Simulation summary

With r²SCAN, we obtain for a Zn atom (bonded to 3 O and 1 H; to 4 O without the defect; 2.05 Å from the defect) at an O vacancy holding two H (charge +2; as one H on metal and a hydroxyl; the missing O was bonded to 2 In and 2 Zn; nearest metals In at 2.0 Å, Zn at 2.2 Å, In at 2.4 Å, Zn at 2.7 Å and Zn at 3.1 Å) in amorphous 3:1:1 indium-gallium-zinc oxide (remark: not checked against measurements; a learned potential made the glass; without the cell's charged background, about 0.2 eV higher per unit of positive charge; with the core hole its sign may differ) a ΔEB(Zn 1s, initial state) with respect to the pristine-film Zn average of 0.59 eV and an initial-state Zn 1s core-level binding energy shift relative to the same atom in the defect-free structure of 0.74 eV.

Calculations on the aqueous conversion of [Cu(C2F3O2)(H2O)3] (distorted tetrahedral, singlet, ligand bound by 1 carboxyl O) to [Cu(C2F3O2)(H2O)] (linear, singlet, ligand bound by 1 carboxyl O) (balanced by liquid water; ligand, in any protonation state: trifluoroacetate) with r²SCAN-D4/SMD//B3LYP-D4 with no outer waters (remark: not checked against measurements) yield a ΔG° at 25 °C of -8.5 kJ mol⁻¹.

Calculations on the reaction Ir(EtCp)(cod)* → Ir(EtCp)* + cod* on Al/Ir-terminated IrAl(110) (cod: 1,5-cyclooctadiene) with rev-vdW-DF2 (remark: this method puts whole depositions too far uphill) yield a reaction energy with each species adsorbed separately of -1.77 eV.

With PBEsol ΔSCF on r²SCAN+rVV10 geometries, we obtain for a surface Hf atom (bonded to 6 O, and to O of the adsorbate; 3.8 Å below the adsorbate-free surface's top heavy atom) beside reacted MoO2Cl2 (split into ClMoO2 (on Hf and O) and Cl (on Hf)) on am-HfO2 with a surface F concentration of 6.7 at./nm² (θ = 0.84 nm⁻²) (remark: its lab check passed, but had no case like this; one small patch, and a learned potential made the glass; the surface is metastable, as it has a lower form; other products may be lower; less sure for a transition metal in a compound) an EB(Hf 4f7/2) − EB(substrate Hf 4f7/2) of 0.21 eV.

Calculations on H2 adsorbed on a full inhibitor layer of benzenethiol (bound by PhSH + NH2* → C6H5S* + NH3; 3.4 per nm²) on amorphous Si3N4 with surface densities of 4.3 NH2 and 4.3 NH per nm² (1.16 nm² slab cell, gas phase at 10 Pa) with transition-state theory on r²SCAN+rVV10 (remark: this method missed its lab check on layers' densities and losses; one patch of a glass that a learned potential made; the slab has a lower form) yield a log10 of the equilibrium fractional coverage by the intact molecule at 250 °C, ignoring reactions of -7.7.

Calculations on the reaction Ru(CH3C(O)CC(CH3)O)(acac)* → Ru(acac)* + CH3C(O)CC(CH3)O* on Al-terminated RuAl(100) (acac: acetylacetonate) with harmonic transition-state theory on optB88-vdW//rev-vdW-DF2 (remark: the same calculation in rev-vdW-DF2 missed its lab check on barriers; the barrier may be far too high, as the path may not begin at the reactant's lowest pose) yield a 200 °C forward rate constant, log10(k/s⁻¹) of -12.9, a 300 °C forward rate constant, log10(k/s⁻¹) of -8.1, a 400 °C forward rate constant, log10(k/s⁻¹) of -4.7 and a log10 of the reverse rate constant in s⁻¹ at 300 °C, per site at unit coverages of -5.4.

With rev-vdW-DF2, we obtain for CN adsorbed on Al/Co-terminated CoAl(110) (remark: this method missed its lab check) a reaction energy to form it from the gases CH4, NH3 and H2 of 1.63 eV.

Calculations on the wet-etch step in which HF in water breaks the Ga-As bond of the GaAs cluster model Ga(OH)2(H2O)-AsH2 (extra explicit waters: 3, etchant: 1 M, path: new group binds to the metal first) with ωB97M-V/C-PCM//B3LYP-D4 (remark: this method missed its lab check; the change with temperature is unreliable; the metal has fewer neighbors than in many solids, so may react far more easily than its film; the metal may hold too few waters; ωB97M-V's barriers on metals are below measured ones) yield a log10 of the Eyring rate constant per bond (s⁻¹) at 80 °C and 1 M etchant of -1.2.

Calculations on SiH2I2 on α-cristobalite SiO2(101) with 4.9 Si-CH3/nm² (associative (non-dissociative) adsorption at 0.61 nm⁻²) with HSE06-D3//r²SCAN+rVV10 (remark: not checked against measurements) yield an E_slab+ads − E_slab − E_ads,free of -0.56 eV.

Calculations on gaseous MoF5(NHMe) (name: pentafluoro(methylamido)molybdenum) with ωB97X-D3(BJ) yield a Mo Hirshfeld charge of 1.06 e, a least positive Hirshfeld partial charge among the fluorine atoms of -0.24 e, a most positive Hirshfeld charge on a single F atom of -0.19 e and a Hirshfeld charge on the methylamido ligand of 0.06 e.

With r²SCAN+rVV10 on rescaled rev-vdW-DF2 geometries, we obtain for Si substituting for one Rh atom at a depth of 1.8 Å in Rh(100) (remark: the same calculation in rev-vdW-DF2 missed its lab check on pure metals) a substitutional formation energy E_form (Si supplied by solid silicon, Rh removed to solid rhodium) of -1.56 eV and an E_seg (vs. equivalent site 3.7 Å deep, negative when this site is preferred) of -0.37 eV.

Calculations on an In atom (bonded to 6 O at 2.12 to 2.43 Å) in InGaZnO4 (amorphous) (undefected host, quenched structure no. 6) with r²SCAN with semicore states (remark: such values missed their lab check, which had only other elements; a learned potential made the glass; the sign means little, as η is near 1) yield a C_Q (e²qQ/h) of ¹¹⁵In of -175 MHz.

With r²SCAN, we obtain for P trapped at a vacancy in iridium (Fm-3m, cubic) (P in 12-fold Ir coordination) a P LVM energy (lowest of 3 modes, fixed host) of 17 meV, a second-lowest of the three local vibrational mode energies of P (host atoms fixed) of 17 meV and a highest P vibrational frequency ħω in the rigid-lattice approximation of 24 meV.

Calculations on the gas-phase oxidative addition RhCp + NH3 → RhH(NH2)Cp with ωB97M-V//ωB97X-D3(BJ) (remark: this method missed its lab check on activation energies) yield an enthalpic barrier at 298 K from infinitely separated reactants along the triplet reaction path of 26.5 kJ mol⁻¹.

Calculations on a surface W atom (bonded to H and 10 W, and to C and Al of the adsorbate; 0.1 Å above the adsorbate-free surface's top heavy atom) beside reacted AlMe3 (split into CH3Al (on W) and 2 × CH3 (on W)) on adsorbate-free W(110) (θ = 0.88 nm⁻²) with r²SCAN ΔSCF on r²SCAN+rVV10 geometries (remark: its lab check passed, but had no case like this; other products may be lower) yield a W 4f7/2 binding energy (referenced to the Fermi level, calibrated to one measured line) of 31.34 eV, an EB(W 4f7/2) − EB(substrate W 4f7/2) of -0.06 eV, an initial-state contribution to the W 4f7/2 core-level shift relative to the substrate peak of 0.12 eV and a final-state (screening) contribution to the W 4f7/2 binding energy shift from the substrate line of -0.18 eV.

With ωB97M-V//PBE0-D3(BJ), we obtain for the gas-phase reaction Pb(NEtMe)2 → Pb(NHMe)(NEtMe) + C2H4 (remark: not checked against measurements) a one-step activation enthalpy at 298 K of 249.5 kJ mol⁻¹, a one-step free-energy barrier, ΔG‡, at T = 298 K and p = 1 bar of 250 kJ mol⁻¹, a one-step free-energy barrier, ΔG‡, at T = 500 K and p = 1 bar of 249 kJ mol⁻¹ and a one-step free-energy barrier, ΔG‡, at T = 700 K and p = 1 bar of 248 kJ mol⁻¹.

With ωB97M-V//PBE0-D3(BJ), we obtain for the gas-phase reaction GaMe2(nBu) → GaHMe2 + C4H8 (C4H8: 1-butene) (remark: this method missed its lab check) a one-step activation enthalpy at 298 K of 137.8 kJ mol⁻¹, a one-step free-energy barrier, ΔG‡, at T = 298 K and p = 1 bar of 141 kJ mol⁻¹, a one-step free-energy barrier, ΔG‡, at T = 500 K and p = 1 bar of 142 kJ mol⁻¹ and a one-step free-energy barrier, ΔG‡, at T = 700 K and p = 1 bar of 142 kJ mol⁻¹.

Calculations on the gas-phase reaction Ta(NEtMe)5 → TaH(NEtMe)4 + MeN=CHMe with ωB97M-V//PBE0-D3(BJ) (remark: not checked against measurements) yield a one-step activation enthalpy at 298 K of 152.1 kJ mol⁻¹, a one-step free-energy barrier, ΔG‡, at T = 298 K and p = 1 bar of 156 kJ mol⁻¹, a one-step free-energy barrier, ΔG‡, at T = 500 K and p = 1 bar of 156 kJ mol⁻¹ and a one-step free-energy barrier, ΔG‡, at T = 700 K and p = 1 bar of 157 kJ mol⁻¹.

Calculations on the etch step PF3(g) → F (on 1 Zr) + PF2 (on 1 O and 2 Zr) (PF3 breaking its P-F bond) on clean monoclinic ZrO2(-111) surface (1.33 nm² slab model) with r²SCAN+rVV10 (remark: the saddle covers only a later part of the step) yield a ZPE correction to ETS (referenced to the separated reactants) of 0.02 eV.

Calculations on an O atom (bonded to 3 In and 1 Ga; 2.94 Å from the defect) at an O vacancy holding two H (charge +2; as one H on metal and a hydroxyl; the missing O was bonded to 3 In; nearest metals In at 2.0 Å, In at 2.2 Å, In at 2.2 Å, Ga at 3.0 Å and Zn at 3.1 Å) in amorphous 4:2:3 indium-gallium-zinc oxide with LAK on r²SCAN geometries (remark: such values missed their lab check; a learned potential made the glass) yield a C_Q(¹⁷O) of 2.36 MHz.

With r²SCAN, we obtain for the polar Pca2₁ phase of HfO2 with 6.25 cat.% Y and F on 3.12% of anion sites (stress-free boundary conditions, one quasirandom Hf30Y2O62F2 simulation cell, whole-cell polarization switching that swaps polar and spacer layers) (remark: not checked against measurements; another path to the same state is lower) an energy barrier to polarisation reversal, ΔEb of 75.9 meV per formula unit.

Calculations on O-site N in amorphous Ga-Zn mixed oxide ([Ga]:[Zn] = 2:1) (at the position of a host O atom formerly bound to Ga (1.84 Å), Ga (1.86 Å) and Ga (1.87 Å)) with HSE (remark: a learned potential made the glass; not checked against measurements, and a related check on crystals missed; one site in one model) yield an incorporation energy of ½N2 into the O vacancy (initial charge 0, final charge -1, Fermi energy at the CBM, negative if exothermic) of -1.42 eV and an incorporation energy of ½N2 into the O vacancy (initial charge +2, final charge -1, Fermi energy at the CBM, negative if exothermic) of -3.25 eV.

Calculations on the etch reaction CuO(s) + 2 Hacac(g) → Cu(acac)2(g) + H2O(g) of CuO (bulk) (P21/c) with rev-vdW-DF2//r²SCAN+rVV10 (remark: only r2SCAN+rVV10 has a lab check's verdict; r2SCAN+rVV10 distorts this crystal's cell) yield a total reaction energy per atom removed of 0.20 eV.

Calculations on gaseous W(CH3)6 (10 Pa in N2 carrier gas at 100 Pa) with unimolecular rate theory on ωB97M-V//PBE0-D3(BJ) (remark: this method missed its lab check on main-group rates) yield a log k upper limit (base 10, k in s⁻¹) for total one-step unimolecular decomposition at 100 °C of -1.3, a log k upper limit (base 10, k in s⁻¹) for total one-step unimolecular decomposition at 200 °C of 3.1, a log k upper limit (base 10, k in s⁻¹) for total one-step unimolecular decomposition at 300 °C of 5.5, a log k upper limit (base 10, k in s⁻¹) for total one-step unimolecular decomposition at 400 °C of 6.3 and a conservative (lower-bound) decomposition temperature, total one-step unimolecular rate of 0.01 s⁻¹ of 90 °C.

Calculations on tin on the germanium site in zinc-blende GeSi with DD-RSH-CAM yield a sole stable charge state of 0.00 e.

With transition-state theory on ωB97M-V//PBE0-D3(BJ), we obtain for the gas-phase reaction SnH3Et → SnH2 + C2H6 (remark: not checked against measurements) a log10 of the high-pressure-limit rate constant in s⁻¹ at 200 °C of -12.2, a log10 of the high-pressure-limit rate constant in s⁻¹ at 300 °C of -7.6 and a log10 of the high-pressure-limit rate constant in s⁻¹ at 400 °C of -4.4.

With HISS, we obtain for F occupying the oxygen site in amorphous 5:1:3 In-Ga-Zn oxide (O site originally coordinated by Ga (1.79 Å), Zn (1.88 Å) and In (2.10 Å)) (remark: a learned potential made the glass; not checked against measurements; one site in one model) an incorporation energy of ½F2 into the O vacancy (initial charge 0, final charge +1, Fermi energy at the CBM, negative if exothermic) of -4.59 eV and an incorporation energy of ½F2 into the O vacancy (initial charge +2, final charge +1, Fermi energy at the CBM, negative if exothermic) of -4.60 eV.

With PBE0-D3(BJ)//ωB97X-D3(BJ), we obtain for the gas-phase dissociation InMe(OiPr) → InMe + OiPr (remark: not checked against measurements) a ΔE_diss(0 K) of 1.87 eV.

With rev-vdW-DF2, we obtain for c-C(CHCH3)CCHCHCH/Ru(10-15) a total net Bader charge summed over the adsorbate atoms of -0.84 e, a ΔWF on adsorption, 1.35 nm² per adsorbate of -0.46 eV and an ω_max of the adsorbate (harmonic) of 3075 cm⁻¹.

Calculations on Al2Ti (Cmmm) (0.2 at.% excess Ti, with the a axis shorter than b) with PBEsol + dilute-defect thermodynamics (remark: the same calculation in r2SCAN missed its lab check on diffusion in compounds; may not be converged with the cell's size) yield an Arrhenius activation energy of Db for the Al antisite-vacancy pair at 300 °C, including defect formation and migration of 6.76 eV.

With r²SCAN-D4//PBE0-D3(BJ), we obtain for the gas-phase reaction WF4(OH)2 → WF4(OH) + OH (remark: not checked against measurements) a bond dissociation enthalpy, ΔH_298 of 394.0 kJ mol⁻¹.

With HSE06 on r²SCAN geometries, we obtain for a Zn atom (bonded to 4 O; 2.06 Å from the defect) at an O vacancy (charge +2; the missing O was bonded to 1 Ga and 3 Zn; nearest metals Zn at 2.1 Å, Ga at 2.3 Å, Zn at 2.5 Å, Zn at 2.6 Å and Zn at 3.1 Å) in amorphous 1:3:6 indium-gallium-zinc oxide (remark: such values missed their lab check; a learned potential made the glass; includes a lasting rearrangement of the glass) a QCC C_Q for Zn-67 of 30.1 MHz.